Computed values

Formula	Symmetry	Method	Remark	Result
monoclinic As₂S₃(010) covered by orthorhombic MgB₄(001)	-	r²SCAN+rVV10	-	work of separation 1.86 J/m²; shortest distance across 1.90 Å; interface dipole -0.973 eV
hexagonal InGaO₃(0001) covered by cubic Cu(111)	-	r²SCAN+rVV10	this method failed a lab check: work of separation	work of separation 1.11 J/m²
Fd-3m TiW(100) [bcc (100)] on P42/mnm MoO2(001)	-	r²SCAN+rVV10	-	work of separation 4.07 J/m²; shortest distance across 1.81 Å; contact potential -0.533 eV
hexagonal MoSe₂(0001) covered by cubic NiSi₂(111)	-	r²SCAN+rVV10	-	shortest distance across 3.15 Å; interface dipole 0.125 eV
Fm-3m KCl(100) on P-6m2 GaSe(0001)	-	r²SCAN+rVV10 with HSE06 band edges	-	valence offset (film less substrate) -1.94 eV; conduction offset (film less substrate) 2.88 eV
InAlN (18.75% In)/AlGaN (31.25% Al) heterojunction grown on AlN(0001)	-	HSE06 with spin–orbit coupling	-	electron barrier from the first layer into the second 0.183 eV; calculated second layer's gap 3.97 eV
calcite CaCO3	R-3c	HSE06	-	calculated band gap 7.16 eV
trigonal Ge₂As₂Te₅(0001) covered by rhombohedral AlF₃(011̄2)	-	r²SCAN+rVV10	-	work of separation 0.212 J/m²; shortest distance across 3.09 Å; interface dipole 0.202 eV
monoclinic As₂S₃(010) covered by cubic HoAs(100)	-	r²SCAN+rVV10	-	shortest distance across 2.84 Å; interface dipole -0.243 eV
hexagonal BeO(112̄0) covered by cubic YSe(100)	-	r²SCAN+rVV10	-	shortest distance across 2.88 Å; interface dipole 0.312 eV
SrZrO3/YInO3 on SrZr0.25Sn0.75O3(001)	-	a dielectric-dependent hybrid with spin–orbit coupling	-	hole barrier from the first layer into the second -0.686 eV; calculated first layer's gap 5.91 eV; calculated second layer's gap 4.72 eV
tetragonal CuBS₂(103) covered by trigonal Ti₆O(0001)	-	r²SCAN+rVV10	this method failed a lab check: work of separation	work of separation 3.10 J/m²